| compound | symmetry | system | theory | remark | result |
|---|---|---|---|---|---|
| C4H12Cl2CoN20 | P4nc, #104 | at 16 gigapascals | PBEsol | doubtful | hole mass (harmonic mean over directions) 0.857 m_e |
| arsenic monoselenide | P2_1/c, #14 | uniaxial strain ∥ [010]: -1% | r²SCAN+D3(BJ) | - | hole mass (harmonic mean over directions) 0.793 m_e |
| lead metasilicate | Amm2, #38 | - | PBEsol | - | hole mass (harmonic mean over directions) 0.325 m_e |
| C12H14Cl4N4O2Pt | P-1, #2 | at 1.5 gigapascals | HSE06+D3(BJ) | doubtful | hole mass (harmonic mean over directions) 3.908 m_e |
| Sr4CuAuSb2 | P4/mmm, #123 | - | LDA (VWN) | doubtful: the gap is so narrow that the bands may be inverted | hole mass (harmonic mean over directions) 0.100 m_e |
| SrZrTi2O7 | C2, #5 | at the lattice parameters of CaZrTi2O7 | PBEsol | - | hole mass (harmonic mean over directions) 1.854 m_e |
| PbBi2Te2Se2 | P2/m, #10 | uniaxial strain ∥ [100]: -3% | r²SCAN+rVV10 | - | hole mass (harmonic mean over directions) 0.195 m_e; energy relative to the unstrained cell 4.640 meV/atom; uniaxial stress, positive in tension -1.481 GPa |
| Sr4MgSe5 | I4/mmm, #139 | at the lattice parameters of Sr4MgS5 | PBEsol | - | hole mass (harmonic mean over directions) 0.392 m_e |